optB88-vdW//r2SCAN+rVV10 gives the reaction O-H* + MoOCl4 → O-MoOCl3* + HCl at a full inhibitor layer of butylphosphonic acid (bound by BuPO3H2 + OH* → PC4H10O3* + H2O; 3.4 per nm²) on non-crystalline SiO2 with 4.1 surface OH groups per square nanometer (1.45 nm² surface unit cell) (remark: not checked against measurements; from a constrained structure, not a true saddle; one patch of a glass that a learned potential made; the slab has a lower form; the true top may be higher) a transition-state energy relative to the separated reactants of 2.08 eV, a surface reaction barrier starting from the adsorbed state of 3.09 eV and a ΔE‡ shift of the TS level by the inhibitor (inhibited − uninhibited, best site on each) of 2.49 eV. optB88-vdW//r2SCAN+rVV10 gives the reaction [C4H9O3P]H* + HfCp(NMe2)3 → [C4H9O3P]Hf(C5H5)(NMe2)2* + HNMe2 (HfCp(NMe2)3 = (cyclopentadienyl)tris(dimethylamido)hafnium) at a full inhibitor layer of butylphosphonic acid (bound by BuPO3H2 → PC4H10O3* + ½ H2; 5.7 per nm²), less one molecule per cell, on clean Ru(0001) (1.57 nm² surface unit cell) (remark: not checked against measurements; an unconfirmed saddle; the reference layer relaxed to a lower form) a transition-state energy relative to the separated reactants of 1.37 eV and a surface reaction barrier starting from the adsorbed state of 2.23 eV. optB88-vdW//r2SCAN+rVV10 predicts that the reaction [C4H7O]* + MoOCl4 → Cl* + [C4H7O]MoOCl3* at a full inhibitor layer of butanal (bound by butanal → C4H7O* + ½ H2; 4.0 per nm²) on clean W(110) (1.48 nm² surface unit cell) (remark: not checked against measurements; the top may be a constrained point on the way into the layer) has a transition-state energy relative to the separated reactants of -1.03 eV. ωB97M-V//r2SCAN+rVV10 predicts that the reaction N-H* + HfCp(NMe2)3 → N-Hf(C5H5)(NMe2)2* + HNMe2 (HfCp(NMe2)3 = (cyclopentadienyl)tris(dimethylamido)hafnium) at a full inhibitor layer of trichloro(propyl)silane (bound by Si(nPr)Cl3 + H* → SiC3H7Cl2* + HCl; 2.6 per nm²) on amorphous Si3N4 with 4.3 NH2 and 4.3 NH per 100 Å² of surface (1.16 nm² surface unit cell) (remark: not checked against measurements; from a constrained structure, not a true saddle; its edge-sharing tetrahedra may be unusually reactive; one patch of a glass that a learned potential made; the slab has a lower form) has a transition-state energy relative to the separated reactants of 2.29 eV, a surface reaction barrier starting from the adsorbed state of 3.23 eV and a ΔE‡ shift of the TS level by the inhibitor (inhibited − uninhibited, best site on each) of 2.83 eV. HSE06-D3(BJ)//r2SCAN+rVV10 gives the reaction acetone → acetone* (bound by its C and its O) on non-crystalline Al2O3 with 7.2 surface OH groups per square nanometer (1.11 nm² surface unit cell) (remark: r2SCAN+rVV10 missed its lab check on barriers; a lower path may exist; one patch of a glass that a learned potential made; the slab has a lower form) a transition-state energy relative to the separated reactants of 0.05 eV. rev-vdW-DF2//r2SCAN+rVV10 predicts that the reaction O-H* + ZrCl4 → O-ZrCl3* + HCl (first ligand exchange) on hydroxylated monoclinic-phase HfO2 (-111), OH site density 2.3 per nm² terminal plus 2.3 per nm² bridging (surface cell area 1.31 nm²) (remark: r2SCAN+rVV10 missed its lab check on barriers; a lower path may exist) has a transition-state energy relative to the separated reactants of -1.43 eV and a backward barrier from an intermediate of 0.93 eV. r2SCAN+rVV10 predicts that the reaction [C2H5O]* + MoO2Cl2 → Cl* + [C2H5O]MoO2Cl at a full inhibitor layer of ethanol (bound by EtOH → C2H5O* + ½ H2; 4.7 per nm²) on clean Cu(111) (1.48 nm² surface unit cell) (remark: not checked against measurements; a higher saddle may lie on the way) has a transition-state energy relative to the separated reactants of -1.32 eV and a surface reaction barrier starting from the adsorbed state of 0.71 eV. optB88-vdW//r2SCAN+rVV10 gives the reaction RuCp2 → C10H9Ru* + H* (by C-H scission, with the H going to the surface's N; RuCp2 = bis(cyclopentadienyl)ruthenium) at a full inhibitor layer of acetic acid (bound by AcOH → C2H3O2* + ½ H2; 5.6 per nm²), less one molecule per cell, on pristine (100) surface of TiN (1.78 nm² surface unit cell) (remark: not checked against measurements) a transition-state energy relative to the separated reactants of 0.71 eV, a surface reaction barrier starting from the adsorbed state of 1.93 eV, a ΔE‡ shift of the TS level by the inhibitor (inhibited − uninhibited, best site on each) of 0.40 eV and a final-state energy with products adsorbed, relative to reactants at infinite separation of 0.49 eV. optB88-vdW//r2SCAN+rVV10 predicts that the reaction HfCl4 → HfCl3* + Cl* at a full inhibitor layer of ethanol (bound by EtOH → C2H5O* + ½ H2; 5.9 per nm²) on clean Mo(110) (1.54 nm² surface unit cell) (remark: not checked against measurements; a higher saddle may lie on the way; from a constrained structure, not a true saddle; includes a rearrangement of the surface; the inhibitors move aside, over an unknown barrier; the top may be a constrained point on the way into the layer) has a transition-state energy relative to the separated reactants of 0.41 eV and a ΔE‡ shift of the TS level by the inhibitor (inhibited − uninhibited, best site on each) of 3.17 eV.